Calculated properties

We ran WC on CaY2Au3 intermetallic (space group No. 123) and found that its formation energy is -0.86 eV/atom. We ran DFT (PBEsol) on K2SrSiS3Se (space group No. 1) and found that its formation energy is -1.32 eV/atom. We ran HSE06+D3(BJ) on MgSnS3 (magnesium tin sulfide) (space group No. 148) and found that its formation energy is -1.04 eV/atom. We ran DFT-LDA on LiTlS (lithium thallium sulfide) (space group No. 129) and found that its formation energy is -0.84 eV/atom.